Computed values

We ran HSE06 + SOC on Li4Pt3Si [R32, rhombohedral] and found that its undoped Seebeck coefficient (300 K) is 0 μV/K, its undoped Seebeck coefficient (600 K) is 3 μV/K and its undoped Seebeck coefficient (900 K) is 5 μV/K.

When electron transport in BaTa2N4 [Cc, monoclinic] is calculated with HSE06 + SOC, the Seebeck coefficient at 900 K (doping 1e+18 per cm³) is -779 μV/K, the Seebeck coefficient at 900 K (doping 1e+19 per cm³) is -581 μV/K, the Seebeck coefficient at 900 K (doping 1e+20 per cm³) is -383 μV/K and the Seebeck coefficient at 900 K (doping 1e+21 per cm³) is -189 μV/K.

We ran r2SCAN + SOC on D024 ZrPt3 [P63/mmc, hexagonal] (remark: The undoped crystal's own electrons and holes change the coefficient by 10 μV/K or more up to 10²⁰ per cm³ at 300 K, up to 10²¹ at 600 K and up to 10²¹ at 900 K, and the second set's often at heavier doping and lower temperature too. Those values, of which some even have their sign reversed, hang on the overlap, and on giving electrons and holes the same relaxation time. HSE06 gives these bands no gap) and found that its undoped Seebeck coefficient (a, 300 K) is 6 μV/K, its undoped Seebeck coefficient (a, 600 K) is 16 μV/K, its undoped Seebeck coefficient (a, 900 K) is 31 μV/K, its undoped Seebeck coefficient (c, 300 K) is -15 μV/K, its undoped Seebeck coefficient (c, 600 K) is -28 μV/K and its undoped Seebeck coefficient (c, 900 K) is -31 μV/K.

We ran r2SCAN + SOC on SrYCuTe2Se [Cmcm, orthorhombic] (remark: The undoped crystal's own electrons and holes change the coefficient by 10 μV/K or more up to 10¹⁸ per cm³ at 900 K, and the second set's often at heavier doping and lower temperature too. Those values hang on the gap, and on giving electrons and holes the same relaxation time. r2SCAN usually makes a gap too narrow. HSE06 gives these bands a gap of 1.10 eV) and found that its undoped conductivity over relaxation time (600 K) is 0.0021 ×10¹⁸ per Ω m s and its undoped conductivity over relaxation time (900 K) is 0.046 ×10¹⁸ per Ω m s.

We ran DFT (r2SCAN) on Sr3Ga3N5 [P-1] and found that its nearest neighbours (Ga–N) is 1.92 Å and its nearest neighbours (Sr–N) is 2.49 Å.

We ran r2SCAN + SOC on electron transport in Sr2Mg2As3 [C2/m, monoclinic] (remark: The undoped crystal's own electrons and holes change the coefficient by 10 μV/K or more up to 10¹⁸ per cm³ at 600 K and up to 10¹⁹ at 900 K, and the second set's often at heavier doping and lower temperature too. Those values hang on the gap, and on giving electrons and holes the same relaxation time. r2SCAN usually makes a gap too narrow. HSE06 gives these bands a gap of 1.00 eV) and found that its Seebeck coefficient at 900 K (doping 1e+18 per cm³) is -46 μV/K, its Seebeck coefficient at 900 K (doping 1e+19 per cm³) is -370 μV/K, its Seebeck coefficient at 900 K (doping 1e+20 per cm³) is -226 μV/K and its Seebeck coefficient at 900 K (doping 1e+21 per cm³) is -50 μV/K.

We ran DFT (r2SCAN) on DyMoO4F [P21/c, monoclinic] (at 600 K) and found that its lattice thermal conductivity within one 100 nm grain (a) is 1.3 W/(m K), its lattice thermal conductivity within one 100 nm grain (b) is 1.2 W/(m K) and its lattice thermal conductivity within one 100 nm grain (c) is 1.5 W/(m K).

We ran r2SCAN + SOC on silver(I) dichromate [P-1, triclinic] (remark: The undoped crystal's own electrons and holes change the coefficient by 10 μV/K or more up to 10¹⁸ per cm³ at 900 K, and the second set's often at heavier doping and lower temperature too. Those values hang on the gap, and on giving electrons and holes the same relaxation time. r2SCAN usually makes a gap too narrow. HSE06 gives these bands a gap of 2.42 eV) and found that its undoped conductivity over relaxation time (best conducting, 900 K) is 0.0025 ×10¹⁸ per Ω m s, its undoped conductivity over relaxation time (second, 900 K) is 0.0015 ×10¹⁸ per Ω m s and its undoped conductivity over relaxation time (third, 900 K) is 0.00081 ×10¹⁸ per Ω m s.

When BaPdPtSb2 [I4/mmm, tetragonal] is calculated with DFT (r2SCAN), the resistivity at 300 K (a) is 29 μΩ cm and the resistivity at 300 K (c) is 73 μΩ cm.

We ran r2SCAN+rVV10 on RbTbS2 [R-3m, rhombohedral] (at 600 K) and found that its frequency below which heat is carried in 100 nm grains (50%) is 60 cm-1 and its frequency below which heat is carried in 100 nm grains (90%) is 114 cm-1.

When electron transport in Sr2Zn3(PO4)2(TeO3)2 [P21/c, monoclinic] is calculated with r2SCAN + SOC, the Seebeck coefficient at 900 K (doping 1e+18 per cm³) is -687 μV/K, the Seebeck coefficient at 900 K (doping 1e+19 per cm³) is -489 μV/K, the Seebeck coefficient at 900 K (doping 1e+20 per cm³) is -293 μV/K and the Seebeck coefficient at 900 K (doping 1e+21 per cm³) is -109 μV/K.

When electrons in Ni2In-type CaF2 [P63/mmc] is calculated with r2SCAN + SOC, the highest power factor over relaxation time (300 K) is 3.7 ×10¹⁰ W/(m K² s), the highest power factor over relaxation time (600 K) is 10 ×10¹⁰ W/(m K² s) and the highest power factor over relaxation time (900 K) is 19 ×10¹⁰ W/(m K² s).

When electron transport in Ba2SiSe4 [P21/m, monoclinic] is calculated with HSE06 + SOC, the highest power factor over relaxation time (300 K) is 10 ×10¹⁰ W/(m K² s), the highest power factor over relaxation time (600 K) is 22 ×10¹⁰ W/(m K² s) and the highest power factor over relaxation time (900 K) is 33 ×10¹⁰ W/(m K² s).

When K2Mg(SO4)2·6H2O [P21/c] is calculated with DFT (r2SCAN), the mean on site force constant (K) is 32 N/m, the mean on site force constant (Mg) is 192 N/m, the mean on site force constant (H) is 259 N/m, the mean on site force constant (S) is 1229 N/m and the mean on site force constant (O) is 440 N/m.

We ran r2SCAN+rVV10 on RbK2Br3 [P-3m1, trigonal] and found that its rms displacement along one axis at 298 K (Rb) is 0.168 Å, its rms displacement along one axis at 298 K (K) is 0.167 Å and its rms displacement along one axis at 298 K (Br) is 0.167 Å.

When beta-PbO2 [P42/mnm] is calculated with DFT (r2SCAN) (remark: In frozen waves, with the same functional and other k-points, the mode nearest to the one at 19 cm⁻¹ lies at 35, so that frequency is doubtful), the percent change of axes for 1 percent of volume (a) is 0.46 and the percent change of axes for 1 percent of volume (c) is 0.07.

When YTiO3F [C2/m, monoclinic] is calculated with DFT (r2SCAN), the isochoric specific heat at 298 K is 0.569 J/(g K).

We ran DFT (r2SCAN) on Sr2TiO(PO4)2 [Cc] (at 300 K) and found that its frequency below which heat is carried (50%) is 66 cm-1 and its frequency below which heat is carried (90%) is 543 cm-1.

When Be2GeSiAs4 [I-4, tetragonal] is calculated with HSE06 + SOC, the undoped Seebeck coefficient (a, 600 K) is -36 μV/K, the undoped Seebeck coefficient (a, 900 K) is 32 μV/K, the undoped Seebeck coefficient (c, 600 K) is 157 μV/K and the undoped Seebeck coefficient (c, 900 K) is 187 μV/K.

We ran DFT (r2SCAN) on Cu3V2O9(O2) [C2/m, monoclinic] (remark: has imaginary modes; without LO-TO splitting) and found that its highest zone-center phonon is 1591 cm-1.

We ran r2SCAN and HSE06 on Y3FeAlS7 [P63, hexagonal] (remark: signs depend on the cell's orientation) and found that its piezoelectric stress coefficient (e14) is 0.01 C/m², its piezoelectric stress coefficient (e15) is 0.10 C/m², its piezoelectric stress coefficient (e31) is -0.08 C/m² and its piezoelectric stress coefficient (e33) is -0.97 C/m².

When BaZrGeO5 [C2/c, monoclinic] is calculated with DFT (r2SCAN), the strongest infrared line is 498 cm-1, the strongest infrared line's intensity is 1664 km/mol, the total infrared intensity is 8141 km/mol and the highest polar longitudinal frequency is 795 cm-1.

When In2HfF6 [C2/m, monoclinic] is calculated with r2SCAN+rVV10 (remark: has imaginary modes), the most imaginary phonon frequency is -20 cm-1 and the highest phonon frequency is 596 cm-1.

We ran r2SCAN + SOC on electron transport in ScGaO3 [C2/c, monoclinic] and found that its Seebeck coefficient at 900 K (doping 1e+18 per cm³) is -592 μV/K, its Seebeck coefficient at 900 K (doping 1e+19 per cm³) is -396 μV/K, its Seebeck coefficient at 900 K (doping 1e+20 per cm³) is -217 μV/K and its Seebeck coefficient at 900 K (doping 1e+21 per cm³) is -109 μV/K.